Calculated properties

| Compound | Symmetry | Case | Theory | Result |
|---|---|---|---|---|
| ZnGa2SSe3 | P1 | neutral Se vacancy (site 1 of 3), 35-atom cell | r²SCAN | mean outward shift of the defect site's first shell of neighbours -0.133 Å; largest shift of a host atom 0.617 Å |
| In7GaAs6Sb2 | Pm | neutral O interstitial, 32-atom cell | HSE | calculated gap between filled and empty levels 0.179 eV |